Computed values

Y2Ru2Zn intermetallic (Immm, no. 71) (+3.6% shear strain between [010] and [100]) was studied in PBEsol+DMFT, where its largest long-lived d-shell local moment in the paramagnetic state equals 0.189 μ_B, its largest instantaneous d-shell moment m_inst equals 1.481 μ_B and its quasiparticle mass renormalization equals 1.192.
Within PBEsol+DMFT, calcium ruthenium phosphide (CaRu2P2) (I4/mmm, no. 139) is found to have a largest long-lived d-shell local moment in the paramagnetic state of 0.049 μ_B, a largest instantaneous d-shell moment m_inst of 1.414 μ_B and a quasiparticle mass renormalization of 1.072.
Within PBEsol+DMFT, vanadium ditelluride (P-3m1, no. 164) is found to have a largest long-lived d-shell local moment in the paramagnetic state of 1.221 μ_B, a largest instantaneous d-shell moment m_inst of 2.204 μ_B and a quasiparticle mass renormalization of 2.237.
silver chromium nickel telluride (AgCr4NiTe8) (F-43m, no. 216) was studied in PBEsol+DMFT, where its largest long-lived d-shell local moment in the paramagnetic state equals 3.234 μ_B and its largest instantaneous d-shell moment m_inst equals 3.468 μ_B.
Within PBEsol+DMFT, B2 CoFe (+1.2% biaxial strain in the (110) plane) is found to have a largest long-lived d-shell local moment in the paramagnetic state of 2.429 μ_B and a largest instantaneous d-shell moment m_inst of 2.690 μ_B.
Within PBEsol+DMFT, titanium chromium nitride (TiCrN) (P4/nmm, no. 129) is found to have a largest long-lived d-shell local moment in the paramagnetic state of 0.246 μ_B, a largest instantaneous d-shell moment m_inst of 1.952 μ_B and a quasiparticle mass renormalization of 1.280.
vanadium diselenide (R-3m, no. 166) was studied in PBEsol+DMFT, where its largest long-lived d-shell local moment in the paramagnetic state equals 0.653 μ_B, its largest instantaneous d-shell moment m_inst equals 1.944 μ_B and its quasiparticle mass renormalization equals 1.655.
dicalcium cuprate (Immm, no. 71) (-2% uniaxial strain along [100]) was studied in PBEsol+DMFT, where its largest long-lived d-shell local moment in the paramagnetic state equals 0.753 μ_B and its largest instantaneous d-shell moment m_inst equals 0.906 μ_B.